DFT results

DFT-HSE06 run on β-zinc diphosphide, substitutional O on the P site, Wyckoff position 4e at (0.08, 0.74, 0.89) finished: E_ZPL (hole capture, initial charge -1) = 0.97 eV, lattice reorganization energy λ (h⁺ capture, initial q = -1) = 0.38 eV, average phonon energy for hole capture in charge state -1 = 22 meV, Huang–Rhys factor (lower bound) for hole capture in the -1 charge state = 16.9, classical nonradiative hole-trapping barrier (defect charge -1 before capture) = 0.23 eV, emission peak energy for radiative hole capture in charge state -1 = 0.59 eV
r²SCAN with HSE06 band edges run on N6 Sr5 Ti2 (C2/c), substitutional La on the Sr site, crystallographic site 8f, atomic coordinates (0.16, 0.38, 0.72) (remark: further charges may be stable) finished: E_ZPL (hole capture, initial charge 0) = 2.23 eV, lattice reorganization energy λ (h⁺ capture, initial q = 0) = 0.45 eV, average phonon energy for hole capture in charge state 0 = 61 meV, Huang–Rhys factor (lower bound) for hole capture in the 0 charge state = 7.5, classical nonradiative hole-trapping barrier (defect charge 0 before capture) = 1.74 eV, emission peak energy for radiative hole capture in charge state 0 = 1.78 eV
r²SCAN with HSE06 band edges run on Ag2 O11 Ta4 (R-3c), substitutional C on the O site, crystallographic site 36f, atomic coordinates (0.03, 0.28, 0.53) (remark: further charges may be stable) finished: E_ZPL (hole capture, initial charge -2) = 2.25 eV, lattice reorganization energy λ (h⁺ capture, initial q = -2) = 0.72 eV, average phonon energy for hole capture in charge state -2 = 62 meV, classical nonradiative hole-trapping barrier (defect charge -2 before capture) = 0.82 eV, emission peak energy for radiative hole capture in charge state -2 = 1.54 eV, PL band width W(300 K) for hole capture by the -2 state = 0.54 eV
r²SCAN with HSE06 band edges run on sodium monophosphide (P2_12_12_1), substitutional N on the P site, 4a (0.11, 0.56, 0.53) finished: E_ZPL (hole capture, initial charge -1) = 1.36 eV, lattice reorganization energy λ (h⁺ capture, initial q = -1) = 0.81 eV, average phonon energy for hole capture in charge state -1 = 18 meV, Huang–Rhys factor (lower bound) for hole capture in the -1 charge state = 45.0, classical nonradiative hole-trapping barrier (defect charge -1 before capture) = 0.09 eV, emission peak energy for radiative hole capture in charge state -1 = 0.55 eV
r²SCAN+rVV10 with HSE06 band edges run on As1 Ba1 Li1 (P-6m2), substitutional Eu on the Li site (remark: further charges may be stable) finished: E_ZPL (hole capture, initial charge 0) = 0.68 eV, lattice reorganization energy λ (h⁺ capture, initial q = 0) = 0.50 eV, average phonon energy for hole capture in charge state 0 = 13 meV, Huang–Rhys factor (lower bound) for hole capture in the 0 charge state = 39.6, classical nonradiative hole-trapping barrier (defect charge 0 before capture) = 0.02 eV
r²SCAN with HSE06 band edges run on BaSnF6 (R-3), Al on Sn's site (remark: further charges may be stable) finished: ZPL energy for electron capture by the 0 charge state = 4.51 eV, E_rel (e⁻ capture at q = 0) = 2.68 eV, ⟨ħω⟩ (e⁻ capture, initial q = 0) = 56 meV, lower bound on the electron–phonon coupling strength (Huang–Rhys S) for electron capture at defect charge 0 = 48.1, classical barrier for electron capture by multiphonon emission at a center of charge 0 = 0.31 eV, PL band maximum ħω_max for radiative capture of a CBM electron in charge state 0 = 1.83 eV
r²SCAN with HSE06 band edges run on ferroelectric LiTaO3 (R3c), Ti on Ta's site finished: ZPL energy for electron capture by the 0 charge state = 4.37 eV, E_rel (e⁻ capture at q = 0) = 1.29 eV, ⟨ħω⟩ (e⁻ capture, initial q = 0) = 56 meV, lower bound on the electron–phonon coupling strength (Huang–Rhys S) for electron capture at defect charge 0 = 22.9, classical barrier for electron capture by multiphonon emission at a center of charge 0 = 1.85 eV, PL band maximum ħω_max for radiative capture of a CBM electron in charge state 0 = 3.09 eV
r²SCAN with HSE06 band edges run on magnesium metaphosphate (C2/c), substitutional C on the O site, crystallographic site 8f, atomic coordinates (0.08, 0.11, 0.15) finished: E_ZPL (hole capture, initial charge -1) = 4.03 eV, lattice reorganization energy λ (h⁺ capture, initial q = -1) = 1.27 eV, average phonon energy for hole capture in charge state -1 = 89 meV, Huang–Rhys factor (lower bound) for hole capture in the -1 charge state = 14.3, classical nonradiative hole-trapping barrier (defect charge -1 before capture) = 1.50 eV, emission peak energy for radiative hole capture in charge state -1 = 2.76 eV
r²SCAN with HSE06 band edges run on tetragonal SiS2 (I-42d), S vacancy finished: E_ZPL (hole capture, initial charge -1) = 3.37 eV, lattice reorganization energy λ (h⁺ capture, initial q = -1) = 0.76 eV, average phonon energy for hole capture in charge state -1 = 31 meV, Huang–Rhys factor (lower bound) for hole capture in the -1 charge state = 24.5, classical nonradiative hole-trapping barrier (defect charge -1 before capture) = 2.26 eV, emission peak energy for radiative hole capture in charge state -1 = 2.62 eV
r²SCAN with HSE06 band edges run on MoO3 (P63/m), C on O's site, site 6h at 0.5 0.42 0.25 finished: E_ZPL (hole capture, initial charge 0) = 3.04 eV, lattice reorganization energy λ (h⁺ capture, initial q = 0) = 1.09 eV, average phonon energy for hole capture in charge state 0 = 64 meV, classical nonradiative hole-trapping barrier (defect charge 0 before capture) = 0.86 eV, emission peak energy for radiative hole capture in charge state 0 = 1.94 eV, PL band width W(300 K) for hole capture by the 0 state = 0.68 eV
r²SCAN+rVV10 with HSE06 band edges run on HgIn4P4S (R3m), Ni on In's site, site 3a at 0 0 0.4 finished: ZPL energy for electron capture by the 0 charge state = 0.60 eV, E_rel (e⁻ capture at q = 0) = 0.23 eV, ⟨ħω⟩ (e⁻ capture, initial q = 0) = 29 meV, lower bound on the electron–phonon coupling strength (Huang–Rhys S) for electron capture at defect charge 0 = 7.9, classical barrier for electron capture by multiphonon emission at a center of charge 0 = 0.15 eV, PL band maximum ħω_max for radiative capture of a CBM electron in charge state 0 = 0.37 eV
r²SCAN with HSE06 band edges run on tin disulfide (Fd-3m), substitutional P on the S site (remark: further charges may be stable) finished: E_ZPL (hole capture, initial charge -1) = 1.22 eV, lattice reorganization energy λ (h⁺ capture, initial q = -1) = 0.40 eV, average phonon energy for hole capture in charge state -1 = 22 meV, Huang–Rhys factor (lower bound) for hole capture in the -1 charge state = 17.8, classical nonradiative hole-trapping barrier (defect charge -1 before capture) = 0.42 eV, emission peak energy for radiative hole capture in charge state -1 = 0.82 eV